Computed values

| Compound | Symmetry | Case | Functional | Remark | Result |
|---|---|---|---|---|---|
| clean Cu(111) surface | - | reaction Ru(dmbd)(CO)3 → Ru(dmbd)(CO)2* + CO* (Ru(dmbd)(CO)3 = tricarbonyl(2,3-dimethylbutadiene)ruthenium) at a full inhibitor layer of 3-hexyne (bound by hexyne → C6H9* + ½ H2; 2.7 per nm²), 1.48 nm² supercell, gas pressure 10 Pa | transition-state theory on rev-vdW-DF2//r2SCAN+rVV10 | not checked against measurements; the product can fall back, so it assumes a further step that takes 1 s; with estimated vibrations | log10 of the net turnover frequency in s⁻¹ at 150 °C, neglecting competing reactions -22.6; log10 of the net turnover frequency in s⁻¹ at 250 °C, neglecting competing reactions -21.4; log10 of the net turnover frequency in s⁻¹ at 350 °C, neglecting competing reactions -20.6 |
| gaseous S(NH2)2 | - | name: diamidosulfur | ωB97X-D3(BJ) | - | vibrational zero-point energy 1.484 eV; lowest harmonic vibrational frequency 340 cm⁻¹; highest harmonic frequency 3667 cm⁻¹ |
| Al1 Sb1 | - | Ge-for-Al substitution | hybrid DFT (HSE06) | this method missed its lab check on levels | ZPL energy for hole capture by the 0 charge state 1.19 eV; relaxation energy E_rel (hole capture, initial charge 0) 0.16 eV; mean phonon energy of the q → q + 1 hole-capture transition with q = 0 29 meV; lower limit on the Huang–Rhys factor for hole capture by a center of charge 0 5.4; ΔEb (classical, nonradiative hole capture, q = 0) 1.70 eV; luminescence peak if a centre of charge 0 captures a hole radiatively 1.03 eV |
| neutral K atom interacting with a neutral Pb atom in vacuum | - | lowest unrestricted SCF solution located | scalar-relativistic r2SCAN | - | net unpaired electron count at an internuclear distance of 2.2 Å 3; net unpaired electron count at an internuclear distance of 2.4 Å 3; net unpaired electron count at an internuclear distance of 2.6 Å 3; net unpaired electron count at an internuclear distance of 2.8 Å 3 |
| hydrogen diffusion along the (101̄1)[12̄10] symmetric tilt grain boundary in hexagonal close-packed ruthenium | - | - | RPBE | the same calculation in r2SCAN missed its lab check | H_i migration barrier, [12̄10] direction 0.35 eV; H_i migration barrier, [101̄2̄] direction 0.64 eV |
| gas-phase reaction AlH2(OiPr) → AlH3 + Me2CO | - | - | PBE0-D3(BJ) | not checked against measurements | reaction enthalpy at 298 K 187.1 kJ mol⁻¹; ΔS of reaction at T = 298 K and p = 1 bar 152 J/(mol K) |
| CH₂N(CH)CHC on Ni-terminated δ-Ni₂Si(100), indexed with b < a < c | - | - | r2SCAN+rVV10//rev-vdW-DF2 | the same calculation in rev-vdW-DF2 missed its lab check | energy of formation from CH₄(g), NH₃(g) and H₂(g) 6.99 eV |
| a-InGaZnO₄ (cooling rate 270 K/ps) | - | O atom (neighbours Ga at 1.78 Å (which has 4 O), Zn at 1.93 Å (5 O), In at 2.16 Å (5 O); 2.53 Å from the defect) at interstitial H (charge -1; as H on metal; nearest metals Zn at 1.7 Å, In at 1.8 Å, Ga at 3.0 Å, Zn at 3.0 Å and Ga at 3.5 Å) | HSE06 on r2SCAN geometries | such values missed their lab check; a learned potential made the glass; usually not the lowest form at this charge | ¹⁷O C_Q 5.62 MHz; EFG tensor asymmetry 0.60 |
| Si (Fd-3m) doped with 0.463 at.% substitutional Al (2.3×10²⁰ cm⁻³) | - | neutral dopants arranged periodically, fixed undoped r2SCAN cell, without spin-orbit interaction | DFT (r2SCAN) | not checked against measurements | valence band maximum minus Fermi energy for the pristine crystal with an equal number of holes in the rigid-band picture 0.118 eV; rigid-band density of states at the Fermi level of the undoped host at the same hole concentration 3e+21 per eV per cm³ |
| amorphous Ga2O3 | - | Ga atom (with a share of the trapped electrons; neighbours O at 1.88, 1.90 and 1.91 Å; nearest metal Ga at 2.49 Å; 3.48 Å from the defect) at interstitial H (charge -1; as a hydroxyl; nearest metals Ga at 2.6 Å, Ga at 2.6 Å, Ga at 2.8 Å, Ga at 2.8 Å and Ga at 2.9 Å) | DFT (r2SCAN) | such values missed their lab check; a learned potential made the glass; metals trap two of the electrons, and in HSE06 such forms are almost never as stable as charge +1 | quadrupole interaction constant C_Q of the ⁷¹Ga nucleus -25.0 MHz; EFG tensor asymmetry 0.53 |
| Cl substituted for Ti at the (011) twin boundary in TiSi₂ (C54 structure) | - | 3.53 solute atoms nm⁻², cell setting with a shortest and c longest | DFT (r2SCAN) | - | min. Cl-Ti interatomic distance, d_min 2.50 angstrom; min. Cl-Si interatomic distance, d_min 2.55 angstrom; Bader charge on the chlorine solute -0.74 e; grain boundary expansion relative to the clean boundary, measured along the boundary normal 0.24 angstrom |
| Ga1 N1 | - | Vac_N-mediated F_N diffusion, path: the lowest for long-range travel within one plane, charge +3 | DFT (r2SCAN) | the pair may not be bound; a rival form or path lies close; not checked against measurements | migration barrier at a hydrostatic volumetric strain of -1.5% 3.438 eV; migration barrier at a hydrostatic volumetric strain of +1.5% 3.266 eV; migration energy at -2% biaxial strain in the (001) plane 3.512 eV; migration energy at +2% biaxial strain in the (001) plane 3.131 eV; migration energy at -1% strain under uniaxial stress along [100], most favorable orientation 3.380 eV; migration energy at +1% strain under uniaxial stress along [100], most favorable orientation 3.313 eV |
| O vacancy with added N near the amorphous HfO₂/amorphous In₃GaZn₂O₈ interface | - | d_int = 0.0 Å (in a-HfO₂, from interface #2) | HISS | one site in one model; not checked against measurements | dissociation energy for release of a free N atom, defect charge q = 0 in both initial and final states 4.03 eV |
| amorphous SiO2 with 4.1 OH per nm² | - | reaction O-H* + HfCp(NMe2)3 → O-Hf(C5H5)(NMe2)2* + HNMe2 (HfCp(NMe2)3 = (cyclopentadienyl)tris(dimethylamido)hafnium), 1.45 nm² cell, gas at 10 Pa | transition-state theory on r2SCAN+rVV10 | this method missed its lab check on sticking probabilities; one patch of a glass that a learned potential made; the slab has a lower form | log10 of the net turnover frequency in s⁻¹ at 150 °C, neglecting competing reactions 4.1; log10 of the net turnover frequency in s⁻¹ at 250 °C, neglecting competing reactions 4.1; log10 of the net turnover frequency in s⁻¹ at 350 °C, neglecting competing reactions 4.0; log10 of the net turnover frequency in s⁻¹ at 450 °C, neglecting competing reactions 3.9 |
| cubic Sc₂O₃ | - | F-for-O substitution adjacent to an O vacancy defect, ground-state configuration in each charge state | hybrid DFT (HSE06) | its two charges lie on unlike sites or axes; not checked against measurements | (0/+) level relative to the valence band maximum 5.08 eV; pressure coefficient of the energy separation from the VBM up to the (+1/0) level 9 meV/GPa; pressure coefficient of the (+1/0) transition level relative to the conduction band, as depth below the CBM -1 meV/GPa |
| ordered Hf₀.₅Zr₀.₅O₂ | #7 | Zr vacancy defect, chemically ordered alloy, most stable configuration at every charge state | DFT (r2SCAN) | not checked against measurements | lowest principal value of the force dipole tensor at defect charge q = -4, Fermi level at the top of the valence band (positive when it dilates the crystal) 3.5 eV; intermediate principal value of the elastic dipole tensor (positive = expansive) for charge state -4, Fermi level at the VBM 17.7 eV; most positive principal value of the elastic dipole tensor for charge state -4, Fermi level pinned at the VBM (positive for an expansive defect) 19.3 eV |
| NH₃ on bare tetragonal rutile GeO₂(110) | - | adsorbed as the whole molecule, 0.93 per square nanometre | ωB97M-V//r2SCAN+rVV10 | depends on the slab's thickness | adsorption energy (negative if bound) -1.96 eV |
| an O vacancy near the interface of amorphous HfO2 on amorphous InGaZn4O7 | - | 0.2 Å into the amorphous HfO2 from interface 1, at a site bonded to 2 Hf + 1 Zn | HISS | one site in one model; shallow levels aren't counted; the defect moves or rebonds away from this site; a lower structure may be missing | stable charge state across the a-InGaZn₄O₇ band gap 2 e |
| (110) ZnF₂ | - | reaction Zn* + 2 F* + 2 CH3OH(g) → Zn vacancy + Zn(OCH3)2(g) + 2 HF(g) at a top Zn atom (originally bonded to 5 F), 1.65 nm² surface cell | ωB97M-V//r2SCAN+rVV10 | r2SCAN+rVV10 missed its lab check on which materials etch | ΔE_rxn per atom removed (overall reaction) 4.67 eV |
| CHNH adsorbed on Mo(111) | - | - | RPBE//rev-vdW-DF2 | the same calculation in rev-vdW-DF2 missed its lab check | energy of formation from CH₄(g), NH₃(g) and H₂(g) 1.48 eV |
| dissociative attachment process e + GeOCl → Cl + GeO⁻ in the gas phase | - | - | PBE0-D3(BJ)//ωB97X-D3(BJ) | not checked against measurements | 0 K thermochemical threshold energy 1.26 eV |
| gas-phase dissociative ionization e⁻ + WCp(NO) → W(NO) + Cp⁺ + 2 e⁻ | - | - | B2GP-PLYP-D3(BJ)//ωB97X-D3(BJ) | not checked against measurements; a ground state's spin is unsure | 0 K thermochemical threshold energy 12.75 eV |
| La1 Os2 Si2 | #139 | structure optimized with r2SCAN | DFT (r2SCAN) | - | product of bulk resistivity and electron mean free path for current along a, with constant mean free path 22.9 ×10⁻¹⁶ Ω m²; product of bulk resistivity and electron mean free path for current along c, with constant mean free path 10.0 ×10⁻¹⁶ Ω m²; ratio λ/⟨σ⟩ of mean free path to direction-averaged conductivity (constant λ) 16.1 ×10⁻¹⁶ Ω m² |
| gas-phase dissociative electron attachment e⁻ + GeCl2(OMe) → GeCl2 + OCH3⁻ | - | - | PBE0-D3(BJ)//ωB97X-D3(BJ) | not checked against measurements | 0 K thermochemical threshold energy 0.24 eV |
| the gas-phase reaction AlH3(NEtMe2) → AlH(NEtMe2) + H2 | - | - | ωB97M-V//PBE0-D3(BJ) | not checked against measurements | reaction enthalpy at 298 K 182.4 kJ mol⁻¹; Gibbs free energy of reaction at 298 K and 1 bar 145 kJ mol⁻¹; Gibbs free energy of reaction at 500 K and 1 bar 119 kJ mol⁻¹; Gibbs free energy of reaction at 700 K and 1 bar 93 kJ mol⁻¹ |
| COOH adsorbed on Al-terminated θ-CuAl2(001) | - | - | rev-vdW-DF2 | - | total net Bader charge summed over the adsorbate atoms -1.05 e; adsorption-induced work function change at a coverage of one adsorbate per 1.46 nm² -0.25 eV; ω_max of the adsorbate (harmonic) 3475 cm⁻¹ |
| gas-phase dissociative electron attachment e⁻ + PMe3 → PMe2⁻ + CH3 | - | - | r2SCAN-D4//ωB97X-D3(BJ) | not checked against measurements | 0 K thermochemical threshold energy 2.36 eV |
| an N dangling bond (backed by three Ga) near the interface of Si3N4 on the polar faces of GaN | - | 1.0 Å into the GaN from interface 2, the N face, (000-1), of GaN against Si3N4, total charge 0, reaction: among the atoms of N• + H2, a step that breaks N-Si and forms N-H and Si-N | hybrid DFT (HSE06) | one path at one site in one model; a more direct path may be much lower; the dangling bond's spin starts on another atom; not checked against measurements | transition-state energy relative to the isolated neutral dangling bond and gas-phase H₂ 0.63 eV |
| the reaction HCHO* → CH2* + O* on Rh(211) | - | - | rev-vdW-DF2 | this method missed its lab check | barrier height from the adsorbed reactant to the transition state 0.94 eV; transition-state level on the energy profile, with the gas-phase reactant as zero -0.50 eV |
| gas-phase dissociative electron attachment e⁻ + AsH2(NMe2) → AsH2 + NMe2⁻ | - | - | PBE0-D3(BJ)//ωB97X-D3(BJ) | not checked against measurements | 0 K thermochemical threshold energy 1.78 eV |
| amorphous HfO2 with 6.7 OH per nm² | - | reaction O-H* + HfI4 → O-HfI3* + HI at a full inhibitor layer of bis(dimethylamino)dimethylsilane (bound by SiMe2(NMe2)2 + H* → SiC4H12N* + C2H7N; 1.7 per nm²), 1.19 nm² cell, gas at 10 Pa | transition-state theory on HSE06-D3(BJ)//r2SCAN+rVV10 | not checked against measurements; includes a rearrangement of the surface; one patch of a glass that a learned potential made; other bonds change too; with estimated vibrations | EA (Arrhenius) for volatile product desorption at 250 °C 0.49 eV; log10 k_des (k_des in s⁻¹) for the gaseous product at 250 °C 10.8 |
| amorphous indium-zinc oxide (5:1 In:Zn) | - | O atom (bonded to 4 In at 2.07 to 2.33 Å), pristine, quenched model 2 | r2SCAN with semicore states | such values missed their lab check; a learned potential made the glass | ¹⁷O C_Q 3.10 MHz |